| crystal | symmetry | functional | ρ [g/cc] | formation energy ΔEcp relative to the most competing phases [meV atom⁻¹] | cohesive energy Ec [eV atom⁻¹] | N(EF) [per eV per atom] |
|---|---|---|---|---|---|---|
| tetragonal Sc₂CrRh₅B₂ | P4/mbm | GGA-PBE | 8.37 | 39 | 6.04 | 0.49 |